Crystal & Space group & Functional & Remark & Enthalpy of formation [eV/atom] & observed \\
\hline
As3 Cs1 Mg4 & P4/mmm, no. 123 & DFT (PBEsol) & - & -0.65 & - \\
K3RbF4 & Cmmm & DFT (PBEsol) & - & -2.70 & - \\
Hf2 Nb5 S12 V1 & P1, no. 1 & MACE-MPA-0 (machine-learned potential) & - & -1.03 & - \\
Nb1 Ru5 Si4 & P4/mmm, no. 123 & DFT (r2SCAN) & - & -0.61 & - \\
PdCuAsSe & P4/nmm & DFT (r2SCAN) & - & -0.09 & - \\
NaAgBr6 & R-3 & rev-vdW-DF2 & doubtful: it includes the strain energy of another functional's geometry & -0.52 & - \\
Ag4 Cl1 I3 & Pm$\bar{3}$m, no. 221 & vdW-DF3-opt2 & - & -0.42 & - \\
ScPdGa & P-6m2 & DFT (PBEsol) & - & -0.84 & - \\
rocksalt sodium fluoride & Fm$\bar{3}$m, no. 225 & DFT (PBEsol) & - & -2.70 & formation enthalpy = -136 kcal/mol (NaCl type, 298 K) \\
Al1 Bi2 Ga3 Sb2 & Fmm2, no. 42 & MS0 & - & -0.06 & - \\
Ge1 Sb1 Sc2 & R$\bar{3}$m, no. 166 & hybrid DFT (HSE06) & - & -0.86 & - \\
Ba2 Cu3 & R$\bar{3}$m, no. 166 & DFT (LDA) & - & 0.10 & - \\